When rutile-type O2Zr ((001) plane strained biaxially by +3.6%, remaining dimensions unchanged) is calculated with PBEsol, the mean nearest-neighbor separation is 2.123 Å, the distance from oxygen to the closest atom in its first coordination shell is 2.123 Å and the d_max from O to its first coordination shell is 2.185 Å.